First-principles data

- BaAg2(CO3)2 (P-3): r²SCAN+rVV10 gap slope with pressure 70.0 meV/GPa, calculated gap slope with log volume -2.48 eV, calculated least direct gap slope with log volume -2.46 eV, hydrostatic bulk modulus 35.4 GPa